First-principles data

SnMoTe4 [P-6m2] was studied in LDA (remark: doubtful), where its average DOS within approximately ±0.4 eV of the Fermi level equals 0.399 states/eV per atom.
Within mBEEF, AlCoTa [P-62m, hexagonal] is found to have an average DOS within approximately ±0.4 eV of the Fermi level of 0.621 states/eV per atom.
In2PtMg6 [P31m, trigonal] was studied in HSEsol, where its average DOS within approximately ±0.4 eV of the Fermi level equals 0.313 states/eV per atom.
TiMoCN [P-3m1] was studied in PBEsol, where its average DOS within approximately ±0.4 eV of the Fermi level equals 0.483 states/eV per atom.
A neutral Sc-on-Ba antisite (site 2 of 2) in Ba3ScFe2O9 [P-3m1] (30-atom cell) was studied in r²SCAN+rVV10, where its average DOS within approximately ±0.4 eV of the Fermi level equals 0.107 states/eV per atom, its DOS spin polarization near EF equals 66.84 %, its total magnetic moment per cell equals 15 μB and its largest local spin magnetic moment μ_spin equals 3.870 μB.
Within TM, Ti4N2PSb [P-6m2, hexagonal] is found to have an average DOS within approximately ±0.4 eV of the Fermi level of 0.544 states/eV per atom.
H(i)^0 in TaSc8 [I4/mmm, tetragonal] (27-atom cell) was studied in rev-vdW-DF2, where its average DOS within approximately ±0.4 eV of the Fermi level equals 1.513 states/eV per atom.
Si(S) in 1T-niobium(IV) sulfide (2.78% Si) was studied in optB88-vdW (remark: doubtful: the cells may differ in a second way, such as a distortion that only some of them made, so their differences needn't come from the stated change), where its average DOS within approximately ±0.4 eV of the Fermi level equals 0.481 states/eV per atom.
Within LDA, Ir(Co) (site 2 of 2) in NiCo4Si10 [I4/mmm, tetragonal] (25% Ir) is found to have an average DOS within approximately ±0.4 eV of the Fermi level of 0.289 states/eV per atom.
Ag(Pt) in PtIr3 [C2/m, monoclinic] (1 in 9) was studied in PBEsol, where its average DOS within approximately ±0.4 eV of the Fermi level equals 1.047 states/eV per atom.
Si substituting for Ge in Sc4Ge2Sb [I-42d] (1 in 8) was studied in SOGGA, where its average DOS within approximately ±0.4 eV of the Fermi level equals 0.744 states/eV per atom.
Within rMS-RPBEl, As(S) (site 2 of 2) in W3TaS2Se6 [P3m1, trigonal] (1 in 6) is found to have an average DOS within approximately ±0.4 eV of the Fermi level of 0.306 states/eV per atom.
Within LDA, O(C) in P-AlTi3C (1 in 8) is found to have an average DOS within approximately ±0.4 eV of the Fermi level of 0.791 states/eV per atom.
Sn(Ti)^0 (next to 1 Sn and 11 Ti) in SnTi8 [I4/mmm, tetragonal] (27-atom cell) was studied in r2SCAN, where its average DOS within approximately ±0.4 eV of the Fermi level equals 1.152 states/eV per atom.
V(Sr)^0 in AgPd4Sr [F-43m, cubic] (24-atom cell) was studied in SCAN, where its average DOS within approximately ±0.4 eV of the Fermi level equals 0.585 states/eV per atom.
C(As)^0 in NbTiCAs [P-3m1, trigonal] (32-atom cell) was studied in r2SCAN, where its average DOS within approximately ±0.4 eV of the Fermi level equals 0.293 states/eV per atom.
Within LDA, Pb(Ti) (site 2 of 2) in In2Ti3Se6 [C2/m, monoclinic] (1 in 9) is found to have an average DOS within approximately ±0.4 eV of the Fermi level of 0.539 states/eV per atom.
Within r2SCAN, Ti(Zr) in Ni3ZrGe2 [P63/mmc, hexagonal] (1 in 6) is found to have an average DOS within approximately ±0.4 eV of the Fermi level of 0.622 states/eV per atom.
H(i)^0 in SnZr4C2Sb [P-6m2, hexagonal] (32-atom cell) was studied in r²SCAN+SOC, where its average DOS within approximately ±0.4 eV of the Fermi level equals 0.401 states/eV per atom.
Within BLYP, Ga3InPt4Y2 [P-4m2, tetragonal] is found to have an average DOS within approximately ±0.4 eV of the Fermi level of 0.521 states/eV per atom.
Within PBEsol, Sb substituting for Y in AlB2-type YB2 [P6/mmm] (1 in 18) is found to have an average DOS within approximately ±0.4 eV of the Fermi level of 0.306 states/eV per atom.
A neutral Mo vacancy in V3Mo2Rh [P4/mmm] (24-atom cell) was studied in SCAN+rVV10, where its average DOS within approximately ±0.4 eV of the Fermi level equals 0.894 states/eV per atom.
CuMo [P4/mmm, tetragonal] was studied in LDA, where its average DOS within approximately ±0.4 eV of the Fermi level equals 0.657 states/eV per atom.
Within r2SCAN, B(i)^0 in Pd3Fe [P63/mmc, hexagonal] (24-atom cell) is found to have an average DOS within approximately ±0.4 eV of the Fermi level of 0.623 states/eV per atom, a DOS spin polarization near EF of -54.85 %, a total magnetic moment per cell of 25.75 μB and a largest local spin magnetic moment μ_spin of 3.584 μB.